DFT results

When electron carriers in BeO (beryllium monoxide) (F4̄3m) is calculated with r2SCAN + spin-orbit coupling, the thermoelectric power at 900 K and a carrier density of 1e+18 cm⁻³ is -638 μV K⁻¹, the thermoelectric power at 900 K and a carrier density of 1e+19 cm⁻³ is -441 μV K⁻¹, the thermoelectric power at 900 K and a carrier density of 1e+20 cm⁻³ is -247 μV K⁻¹ and the thermoelectric power at 900 K and a carrier density of 1e+21 cm⁻³ is -89 μV K⁻¹.